Computed values

Calculations on Ga1 In2 P3 (P3m1) (-0.75% uniaxial strain parallel to [0001]) with GLLB-SC yield a reciprocal of the direction-averaged inverse hole effective mass of 0.205 m0.

With SCAN, we obtain for defect chalcopyrite mercury thiogallate a reciprocal of the direction-averaged inverse hole effective mass of 0.450 m0.

With PBEsol, we obtain for Ag2 F5 Li3 (Immm) (+0.8% biaxial strain parallel to (001)) a reciprocal of the direction-averaged inverse hole effective mass of 2.252 m0, an E(ε) − E(0) of 0.430 meV per atom and an average of the two in-plane principal stresses (tension taken as positive) of 0.808 GPa.

Calculations on α-sodium disulfide with LDA yield a reciprocal of the direction-averaged inverse hole effective mass of 0.970 m0.

With PBEsol+D3, we obtain for diamond (carbon) (-1.5% biaxial strain parallel to (001)) a reciprocal of the direction-averaged inverse hole effective mass of 0.338 m0. In the lab, unstrained C (diamond, Fd-3m) shows a hole mass of 0.75 m_e (Hall effective mass).

With PBEsol+D3(BJ), we obtain for Cl3 I3 Na2 Pb2 (P4̄m2) (P = 1 GPa) a reciprocal of the direction-averaged inverse hole effective mass of 0.569 m0.

Calculations on Cu1 In1 O8 W2 (P2) with mBJ (remark: doubtful) yield a reciprocal of the direction-averaged inverse hole effective mass of 2.775 m0.

Calculations on Se1 Te7 W4 (P3m1) with PBE (remark: doubtful) yield a reciprocal of the direction-averaged inverse hole effective mass of 1.244 m0.

Calculations on Al1 Ga3 In1 P5 (R3m) (+2.25% biaxial strain parallel to (0001)) with r²SCAN yield a reciprocal of the direction-averaged inverse hole effective mass of 0.270 m0, an E(ε) − E(0) of 12.01 meV per atom and an average of the two in-plane principal stresses (tension taken as positive) of 3.857 GPa.

Calculations on La1 Mg4 Na1 Sb4 (P2/m) with PBEsol+D3(BJ) yield a reciprocal of the direction-averaged inverse hole effective mass of 0.244 m0.

Calculations on Ge4 Si3 Sn1 (P4̄m2) (+1.6% uniaxial strain parallel to [001]) with GFN1-xTB (tight binding) (remark: doubtful: the gap is so narrow that the bands may be inverted) yield a reciprocal of the direction-averaged inverse hole effective mass of 0.125 m0.

With PBE, we obtain for Ba2 O6 Sn1 Ti1 (Pmm2) (+1% biaxial strain parallel to (010)) (remark: doubtful) a reciprocal of the direction-averaged inverse hole effective mass of 1.157 m0.

Calculations on O4 Si1 Sn1 (F222) (-1% biaxial strain parallel to (001)) with PBE (remark: doubtful) yield a reciprocal of the direction-averaged inverse hole effective mass of 2.721 m0.

With optB88-vdW, we obtain for Sr2TiSnO6 (I4/m) (remark: doubtful) a reciprocal of the direction-averaged inverse hole effective mass of 1.849 m0.

With PBEsol, we obtain for Lu1 O3 Sc1 (P3m1) a reciprocal of the direction-averaged inverse hole effective mass of 0.774 m0, a G_VRH of 39.69 GPa, an E_Hill of 110.5 GPa, a C11 of 288.2 GPa and a C12 of 170.8 GPa.

Calculations on Ga1 In2 N5 Sc2 (R3m) (+1.5% biaxial (0001) strain at constant perpendicular cell length) with LDA yield a reciprocal of the direction-averaged inverse hole effective mass of 0.685 m0, an E(ε) − E(0) of 7.542 meV per atom and an average of the two in-plane principal stresses (tension taken as positive) of 7.442 GPa.

Calculations on Al2 Nb1 S8 Ta1 (C2) (+3% biaxial strain parallel to (001)) with r²SCAN (remark: doubtful) yield a reciprocal of the direction-averaged inverse hole effective mass of 1.188 m0.

With PBE, we obtain for α-bismuth ferrite (remark: doubtful: the k-points may have missed a band edge, or a crossing of bands) a reciprocal of the direction-averaged inverse hole effective mass of 3.191 m0.

Calculations on orthorhombic tridymite (silica) (C222₁) (-2% biaxial strain parallel to (001)) with PBE (remark: doubtful) yield a reciprocal of the direction-averaged inverse hole effective mass of 2.424 m0.

Calculations on GaAl3O6 (Cm) with mBJ yield a reciprocal of the direction-averaged inverse hole effective mass of 4.211 m0.

Calculations on Ge1 Mg1 O6 Sn1 Zn1 (R3) (P = 4 GPa) with PBEsol yield a reciprocal of the direction-averaged inverse hole effective mass of 2.157 m0.

With PBE, we obtain for Al3 Ga3 N8 Y2 (Pm) a reciprocal of the direction-averaged inverse hole effective mass of 1.757 m0.

Calculations on Mo1 O6 W1 (P2₁) (-1% biaxial strain parallel to (001)) with PBE (remark: doubtful) yield a reciprocal of the direction-averaged inverse hole effective mass of 1.793 m0.

Calculations on InGaO3 (R32) (-0.5% biaxial strain in the (0001) plane) with PBEsol (remark: doubtful) yield a reciprocal of the direction-averaged inverse hole effective mass of 2.078 m0.